DFT results

Crystal, Symmetry, Method, ΔEf [eV/atom]
GaAl2B2N5, Imm2, r2SCAN+SOC, -1.05